{"formula": "magnesium cadmium tin selenide MgCd2Sn2Se5", "sg": "R3m, rhombohedral", "xc": "PBEsol", "lowest zone-centre optic mode frequency (negative when imaginary) [cm-1]": 41.75}